Simulation summary

V$_{2}$Zn (#69) was studied in r²SCAN, where its volume equals 13.4 Å^3/atom.